{"formula": "(100) ordered Hg0.4Zn0.6S0.8Se0.2 surface", "sg": "#119", "case": "slab thickness = 5.9 Å", "xc": "HISS+SOC", "remark": "doubtful: it includes the strain energy of another functional's geometry", "γ_surf [J/m2]": 0.42}
{"formula": "Y2Fe3Al", "sg": "#194", "xc": "DFT (PBEsol)", "V/N [A^3/atom]": 15.9}
{"formula": "CoPt2Ni", "sg": "#166", "xc": "hybrid DFT (HSE06)", "total magnetic moment per atom [μB per atom]": 0.91}
{"formula": "(10-10) Ca2Au6Sb surface", "sg": "#164", "case": "slab thickness = 11.0 Å", "xc": "DFT (PBEsol)", "calculated energy gap [eV]": 0.00}
{"formula": "(11-20) ordered Cs0.2Rb0.8I surface", "sg": "#166", "case": "slab thickness = 5.2 Å", "xc": "hybrid DFT (HSE06)", "electron affinity χ [eV]": 1.50}
{"formula": "B2PSb", "sg": "#160", "case": "Se_Sb defect, 1 in every 7 substituted", "xc": "hybrid DFT (HSE06)", "calculated largest spacing between adjacent energy levels near the Fermi level [eV]": 0.871, "calculated HOMO-LUMO energy gap ΔEHL [eV]": 0.000}
{"formula": "(010) arsenopyrite-type FeAsSe surface", "case": "slab thickness = 8.7 Å", "xc": "r²SCAN+rVV10", "remark": "doubtful: it includes the strain energy of another functional's geometry", "γ_surf [J/m2]": 1.38}
{"formula": "(11-20) RuRhCoAl surface", "sg": "#156", "case": "slab thickness = 4.1 Å", "xc": "PET-OMat-S (machine-learned potential)", "γ_surf [J/m2]": 2.17}
{"formula": "HfNbMn2", "sg": "#225", "xc": "DFT (PBEsol)", "remark": "without LO-TO splitting", "highest phonon wavenumber at q = 0 (without LO–TO splitting) [cm-1]": 235}
{"formula": "RuCoZn6", "sg": "#25", "xc": "MACE-MPA-0 (machine-learned potential)", "V/N [A^3/atom]": 13.5}
{"formula": "SrCdAsI", "sg": "#166", "case": "two-dimensional (2D) nanosheet, 1-layer", "xc": "r²SCAN+D4", "VBM depth below vacuum [eV]": 5.74}
{"formula": "Cs5CuBi2", "sg": "#166", "case": "neutral Bi_Cu defect, 32-atom simulation cell", "xc": "DFT (r2SCAN)", "average displacement of first-nearest-neighbor atoms away from the defect site [Å]": 0.562, "largest displacement of a host atom [Å]": 0.562}
{"formula": "(101) Y2Au2Sn surface", "sg": "#136", "case": "slab thickness = 10.7 Å", "xc": "hybrid DFT (HSE06)", "remark": "doubtful: it includes the strain energy of another functional's geometry", "γ_surf [J/m2]": 1.02}
{"formula": "Ga4Al2PBi5", "sg": "R3", "xc": "DFT (LDA)", "DOS within ~0.4 eV of EF [states/eV per atom]": 0.098}
{"formula": "ordered Zr0.5Ti0.5Se2", "sg": "#12", "xc": "HSE06+D3(BJ)", "DOS within ~0.4 eV of EF [states/eV per atom]": 0.054}
{"formula": "NaSrAs", "sg": "F-43m", "case": "(110) surface, 7.6 Å film", "xc": "revTPSS", "VBM depth below vacuum [eV]": 3.56}
{"formula": "(110) caesium peroxide surface", "sg": "#64", "case": "slab thickness = 8.0 Å", "xc": "hybrid DFT (HSE06)", "VBM depth below vacuum [eV]": 2.59}
{"formula": "(010) Ba2ZnNAs surface", "sg": "#11", "case": "slab thickness = 8.3 Å", "xc": "DFT (r2SCAN)", "γ_surf [J/m2]": 0.76}
{"formula": "ScIn2CrS6", "sg": "#146", "xc": "r²SCAN+rVV10", "calculated largest spacing between adjacent energy levels near the Fermi level [eV]": 1.727, "calculated HOMO-LUMO energy gap ΔEHL [eV]": 1.727}
{"formula": "K3NiO2", "sg": "#92", "xc": "DFT (PBEsol)", "remark": "doubtful", "calculated largest spacing between adjacent energy levels near the Fermi level [eV]": 0.975}
{"formula": "PdNb2TeSe5", "sg": "Cm", "xc": "r²SCAN+rVV10", "formation energy per atom [eV/atom]": -0.76}
{"formula": "diindium pentatelluride", "sg": "#12", "xc": "r²SCAN+D3(BJ)", "formation energy per atom [eV/atom]": -0.31, "experiment": "In2Te5 (phase not stated): formation enthalpy -191.7 kJ/mol"}
{"formula": "RbAuC2", "sg": "P4/mmm", "case": "Sr substituting for Rb, 1 in 8", "xc": "PET-OMat-S (machine-learned potential)", "energy of substitution [eV]": -1.31}
{"formula": "(001) clinopyroxene SrCoGe2O6 surface", "case": "slab thickness = 5.3 Å", "xc": "HSE12", "VBM depth below vacuum [eV]": 7.27}